Calculated properties

According to G0W0 with spin-orbit coupling, TlSb3(N3)12 (P1) has a theoretical band gap of 2.17 eV.